DFT results

Crystal & Space group & System & Functional & Remark & E_f [eV] \\
\hline
BaPt4In & F-43m & neutral In vacancy, 24-atom cell, from the pure elements & rMS-RPBEl & doubtful: it includes the strain energy of another functional's geometry & 0.77 \\
tetragonal TaSiTe & P4/nmm & neutral Si_Ta center, 24-atom cell, from the pure elements & SG4 & doubtful: it includes the strain energy of another functional's geometry & 2.61 \\